{"compound": "wurtzite magnesium oxide", "system": "(11-20) in-plane biaxial strain of +2%", "method": "GW (G₀W₀@PBE)", "computed direct band gap [eV]": 5.601, "lab value": "unstrained MgO (rock salt, Fm-3m): band gap = 7.7 eV"}
{"compound": "bismuth bromide", "system": "freestanding sheet", "method": "DFT-HSE06", "computed direct band gap [eV]": 3.880}